Simulation summary

rhombohedral ZrTaCoNi3 intermetallic (space group R3m)
functional: BEEF-vdW
calculated electronic band gap: 0.00 eV

TaW2Mo (space group P4mm), neutral Mo vacancy, 32-atom cell, from the pure elements
functional: DFT-PBEsol
defect formation enthalpy ΔH_f: 3.99 eV

A15 Nb3Ge (space group Pm-3n), Y substituting for Nb, 1 in 24
functional: mBEEF
remark: doubtful: the average over energy may be far from the value at the Fermi level itself, and can even change the other way
mean density of states in a window of roughly ±0.4 eV centred on E_F: 1.000 states/eV per atom

tetragonal YAuBi2 intermetallic (space group P4/mmm), neutral antisite Y on the Bi sublattice (YBi), supercell size: 32 atoms
functional: DFT-r2SCAN
mean density of states in a window of roughly ±0.4 eV centred on E_F: 0.408 states/eV per atom

hexagonal CaCuSn intermetallic (space group P-62m), (10-10) surface plane, t_film = 19.1 Å
functional: DFT-HSE06
remark: doubtful: it includes the strain energy of another functional's geometry
surface energy: 0.89 J/m²

rhombohedral Mo3S3I (space group R-3), neutral interstitial S (S_i), supercell size: 28 atoms
functional: r2SCAN+SOC
mean density of states in a window of roughly ±0.4 eV centred on E_F: 0.456 states/eV per atom

orthorhombic Cu4ZnHgSn2Se4Te4 (space group Amm2)
functional: DFT-r2SCAN
mean density of states in a window of roughly ±0.4 eV centred on E_F: 0.158 states/eV per atom
formation energy referenced to the Fmm2 phases of Cu2HgSnSe2Te2 and Cu2ZnSnSe2Te2: 3.822 meV atom⁻¹

Hf5Sb3 (space group Fmmm), neutral Sb vacancy (10-fold site), 32-atom cell, Hf-rich
functional: DFT-HSE06
remark: doubtful: it includes the strain energy of another functional's geometry
defect formation enthalpy ΔH_f: 3.75 eV

monoclinic Ge2Si (space group P21)
functional: TPSS
remark: doubtful: it includes the strain energy of another functional's geometry
E_form: 0.14 eV/atom

orthorhombic TiWGe2Si2 (space group F222)
functional: DFT (LDA)
mean density of states in a window of roughly ±0.4 eV centred on E_F: 0.363 states/eV per atom

rhombohedral potassium sodium yttrium chloride KNa2YCl6 (space group R3), neutral vacant Na site (VNa) (site 1 of 2), 30-site supercell, all Δμ = 0 relative to the elemental phases
functional: r2SCAN+D3(BJ)
defect formation enthalpy ΔH_f: 5.56 eV

tetragonal Au5Ag2Cu intermetallic (space group I4/mmm), (100) surface plane, t_film = 6.0 Å
functional: DFT-PBEsol
calculated electronic band gap: 0.00 eV

Ir3Rh, (111) film, about 9 Å thick, with Fe for the outermost Rh
functional: DFT-PBEsol
spin polarization around the Fermi energy: -0.39 %
largest local spin magnetic moment μ_spin: 2.748 μ_B

HfV3Ga2N2 (space group P3m1), neutral V-on-Hf antisite, 32-atom cell
functional: LAK
mean density of states in a window of roughly ±0.4 eV centred on E_F: 0.657 states/eV per atom

rhombohedral Mg4Pd5Bi4 intermetallic (space group R3m), In at the Mg position (InMg) (13-fold site), doped with 6.25% indium
functional: rev-vdW-DF2
mean density of states in a window of roughly ±0.4 eV centred on E_F: 0.343 states/eV per atom

tetragonal zirconium copper germanide ZrCuGe (space group P4/nmm), Ag at the Cu position (AgCu), 1 out of 8
functional: MACE-MPA-0 (machine-learned potential)
substitution energy: 0.55 eV

AlSnS2 (space group R-3m), neutral S vacancy, 28-atom cell, from the pure elements
functional: DFT-r2SCAN
defect formation enthalpy ΔH_f: 1.31 eV

NaHF2 (space group Pnnm), Cd substituting for Na, 1 in 8
functional: DFT-PBEsol
calculated maximum gap around the Fermi energy: 4.446 eV
calculated HOMO-LUMO energy gap ΔE_HL: 0.119 eV

tetragonal MoRu4Al3 intermetallic (space group P4/mmm), neutral vacant Al site (VAl) (site 2 of 3), supercell size: 32 atoms
functional: optB88-vdW
mean density of states in a window of roughly ±0.4 eV centred on E_F: 0.575 states/eV per atom

hexagonal Zr3NiIrPdAl3 (space group P-6)
functional: LAK
volume: 17.5 Å³/atom

KSnH (space group Ama2), (100) surface, 14.0 Å film
functional: DFT (LDA)
CBM depth below vacuum: 2.83 eV

tetragonal Mg5LaAg4 intermetallic (space group P4/mmm), (101) surface plane, t_film = 9.7 Å
functional: r2SCAN+D3(BJ)+SOC
work function: 3.58 eV

tetragonal Ba2TeH2 (space group I4/mmm), (101) surface plane, t_film = 12.4 Å
functional: vdW-DF3-opt2
calculated E_g (direct): 1.595 eV

CaAg2In, (10-10) film, about 8 Å thick (on the ordered crystal's own axes)
functional: DFT-PBEsol
mean density of states in a window of roughly ±0.2 eV centred on E_F: 0.587 states/eV per atom

trigonal tantalum aluminum nitride TaAlN2 (space group P3m1), (11-20) surface plane, t_film = 4.7 Å
functional: DFT-PBEsol
average distance from each atom to its closest neighbor: 1.869 Å
film thickness (nucleus to nucleus): 3.181 Å
minimum nearest-neighbour distance: 1.811 Å

Fr2MoOCl5 (space group I4mm), (100) surface, 3.6 Å film
functional: BEEF-vdW
remark: doubtful: it includes the strain energy of another functional's geometry
surface energy: 0.17 J/m²

orthorhombic AgAl3 intermetallic (space group Pmmn), (010) surface plane, t_film = 8.0 Å
functional: DFT-r2SCAN
average distance from each atom to its closest neighbor: 2.739 Å
film thickness (nucleus to nucleus): 6.179 Å
minimum nearest-neighbour distance: 2.714 Å

HfS2 (space group R-3m), sheet, 3 layers
functional: r2SCAN+D3(BJ)
IP: 6.68 eV

Rh5CuAl4 (space group P4/mmm)
functional: DFT-PBEsol
mean density of states in a window of roughly ±0.2 eV centred on E_F: 0.307 states/eV per atom
Hill-averaged shear modulus G_H: 107.7 GPa
modulus of elasticity (Hill average): 276.4 GPa
elastic stiffness coefficient c11: 334.0 GPa
elastic stiffness coefficient c12: 150.4 GPa
elastic stiffness coefficient c13: 154.0 GPa

IrNi2 (space group I4/mmm)
functional: DFT-HSE06
bulk elastic modulus: 265 GPa

cubic zirconium indium nitride Zr6In2N (space group Fm-3m), (111) surface plane, t_film = 15.4 Å
functional: DFT-PBEsol
surface energy: 1.72 J/m²

monoclinic lithium calcium ruthenium oxide LiCa2RuO6 (space group P21/c), neutral vacant Ca site (VCa), 40-site supercell, all Δμ = 0 relative to the elemental phases
functional: DFT-PBEsol
remark: doubtful
defect formation enthalpy ΔH_f: 7.85 eV